First-principles data

We ran DFT-PBE on the (0 0 1) surface plane of rock-salt hafnium carbide (18.6 Å thick layer) and found that its density of electronic states g(E) within roughly 0.2 eV on either side of the Fermi level is 0.126 states/eV per atom. When Sb substituting for Sn in TiSnS4 (P3m1) (1 in 4) is calculated with PBE+D3(BJ), the a is 3.534 angstrom, the lattice parameter c is 11.44 angstrom, the mean distance between the dopant and its 6 nearest neighbours is 2.577 angstrom and the relative change in mean atomic volume is -0.224 %. We ran DFT-PBEsol on the (1 0 0) surface plane of NbCoO$_{4}$ (No. 12) (11.5 Å thick layer) and found that its surface formation energy is 1.58 J/m². We ran DFT-PBEsol on O substituting for N (next to 3 Nb and 3 Ta) in TaNb3N4 (P-6m2) (1 in 16) and found that its a is 2.952 angstrom, its lattice parameter c is 11.08 angstrom, its mean distance between the dopant and its 6 nearest neighbours is 2.230 angstrom and its relative change in mean atomic volume is 0.291 %. When Tl$_{3}$AsSeS$_{2}$ (No. 8) is calculated with PET-OMAD-S (machine-learned potential), the Debye temperature derived from elastic moduli is 127.5 K. When GaAl$_{2}$TiO$_{6}$ (No. 146) is calculated with SevenNet-l3i5 (machine-learned potential), the incompressibility is 218 GPa. When a 2D form of ordered InSe$_{0.5}$S$_{0.5}$ (No. 160) (4-layer slab) is calculated with HSE06@PBE (remark: doubtful), the electron affinity χ is 4.31 eV. We ran SevenNet-0 (machine-learned potential) on Ni4GeSi3 (Pm) and found that its polycrystalline shear modulus in the Voigt-Reuss-Hill approximation is 35.43 GPa, its modulus of elasticity (Hill average) is 98.84 GPa and its highest zone-center phonon frequency of the computed cell is 348.4 cm-1.